First-principles data

| Crystal | Space group | System | Functional | Mean atomic volume [Å^3/atom] |
|---|---|---|---|---|
| In2Ga5N4As3 | Cm | - | MACE-MPA-0 (machine-learned potential) | 17 |
| Ca₃SeC₃ | Cmmm, no. 65 | +1.5% uniaxial strain along [010] | PBEsol+D4 | 20 |